DFT results

Sn2Si2Ge (R3m) was studied in optB88-vdW (remark: doubtful: it includes the strain energy of another functional's geometry), where its ΔE_mix vs. R3m Sn2Si3 and R3m Sn2Ge3 equals 12.78 meV/atom.